First-principles data

Within HSE06 ΔSCF on r²SCAN+rVV10 geometries, a surface O atom (bonded to H and Si, and to Al of the adsorbate; 0.1 Å above the adsorbate-free surface's top heavy atom) beside intact adsorbed AlMe2F on hydroxylated α-cristobalite SiO2(101) (single silanols, 4.9 OH/nm²) (coverage 0.61 × 10¹⁴ cm⁻²) (remark: its lab check passed, but had no case like this) is found to have a core-level O 1s binding energy (from the vacuum level of the adsorbate-free surface, calibrated to one measured line) of 540.00 eV and a core-level O 1s binding-energy shift (relative to the substrate's own line) of 2.05 eV.